DFT results

Q: What does PET-OMat-S (machine-learned potential) give for Sr2SbVO6 [Pm, No. 6]?
A: The K_0 is 70 GPa.

Task: estimate the hybrid DFT (HSE06) result for a two-dimensional (2D) nanosheet of BiSbSe3 [R3m, No. 160] (3 layers thick) (remark: doubtful).
Answer: conduction band minimum below the vacuum level 5.1 eV

Task: estimate the r2SCAN+D4 result for a two-dimensional (2D) nanosheet of BiSbTe3 [R-3m, No. 166] (3 layers thick) (remark: doubtful).
Answer: ionisation energy 5.0 eV

Task: estimate the vdW-DF-cx result for substitutional Ti on the Sc site in ScGeBiTe4 [R3m, No. 160] (1 in every 4 substituted).
Answer: total spin magnetic moment of the cell 1 Bohr magnetons and highest spin magnetic moment among all atomic sites 0.947 Bohr magnetons

Task: estimate the DFT-PBE result for orthorhombic SrCuO2.
Answer: D(E) averaged from about 0.2 eV below to about 0.2 eV above E_F 0.178 states/eV per atom

Q: What does DFT (r2SCAN) give for a neutral In vacancy (next to 6 Te) in In4Te3 [R-3m] (28-atom cell, In-rich) (remark: doubtful)?
A: The ΔE_f is 0.2 eV.

Q: What does DFT-PBE give for MgZnHf2O6 [R3]?
A: The K_0 is 163 GPa.

Task: estimate the DFT-PBEsol result for C substituting for N in WC-type NbN [P-6m2] (1 in 18).
Answer: substitutional energy 1.9 eV

Q: What does RPBE give for a neutral vacant Y site (site 1 of 2) in ordered YSc0.5Al0.5N2 [P2/m, No. 10] (supercell size: 32 atoms, reference: pure elements) (remark: doubtful: it includes the strain energy of another functional's geometry)?
A: The ΔE_f is 8.0 eV.

Q: What does DFT (LDA) give for the rock-salt PbSe (001) surface [Fm-3m, No. 225] (thickness t = 15.6 Å)?
A: The surface formation energy is 0.3 J/m2.

Task: estimate the DFT-PBE result for the (110) surface of LiPN2 [I-42d] (8.1 Å film).
Answer: surface formation energy 1.8 J/m2

Q: What does PET-OMat-S (machine-learned potential) give for ordered In0.6Ga0.4As0.2Sb0.8 [R3m, No. 160] (remark: without LO-TO splitting)?
A: The highest Γ-point phonon frequency is 228 cm^-1.

Task: estimate the DFT (LDA) result for a sheet of WMoS4 [Cm] (2 layers) (remark: doubtful).
Answer: ionisation energy 5.6 eV

Q: What does DFT-PBE give for the ordered Hf0.5Ti0.5Si (010) surface [P21/m, No. 11] (thickness t = 5.6 Å)?
A: The vacuum work function is 3.9 eV.

Task: estimate the PBE0 result for Ni3SO6 [R3, No. 146] (remark: not the ground state).
Answer: theoretical max. energy gap near E_F 3.769 eV, theoretical occupied-unoccupied gap 3.769 eV and highest spin magnetic moment among all atomic sites 1.710 Bohr magnetons

Q: What does GFN1-xTB (tight binding) give for SnSi2Ge3 [Cm]?
A: The G_H is 32.17 GPa, the Hill-averaged Young's modulus is 83.90 GPa, the polycrystalline Poisson's ratio ν (Hill average) is 0.304 and the estimated Vickers hardness (empirical correlation) is 4.858 GPa.